DFT results

[LDA on rescaled PBEsol geometries] Ta in Im-3m, No. 229, step along [1-10] on the (110) surface, one atomic layer in height, derived from (9 9 -2) without reconstruction, steps separated by terraces of width 14.8 Å (remark: such dipoles came out smaller than the few measured ones): step dipole moment per period (positive if it lowers the work function) = 0.541 D